Calculated properties

one additional O atom incorporated in an amorphous Ni₅₀Ta₅₀ matrix, in one cell, at the highest saddle of the easiest endless path, with nearby atoms Ni 1.94, Ta 1.98, Ta 2.00 Å away; r2SCAN (remark: a learned potential made the glass); magnitude of the imaginary mode of O in a rigid host, lowest of three modes: 264 cm-1; middle of the three O normal-mode frequencies in a rigid host: 305 cm-1; vibrational frequency ν_max of O (highest of 3 modes, fixed host): 686 cm-1